First-principles data

| Crystal | Case | Method | Remark | net Rh growth per cycle at 400 °C [atoms/nm²] |
|---|---|---|---|---|
| three-reactant thermal ALD of rhodium on the Rh(111) facet, with a [RhCl(CO)2]2 dose, then an O3 dose, then a H2 dose | doses: 10 Pa for 2 s then 100 Pa for 10 s then 100 Pa for 10 s, with 5 s purges | a mean-field microkinetic model on r²SCAN+rVV10//rev-vdW-DF2 (worse than guessing on published processes) | this model missed its lab check; the model has no sink for the precursor's carbon, so any that stays limits growth; the slab's lower magnetic state isn't used; unlimited, CVD-like growth from an endless supply of gas | 23 |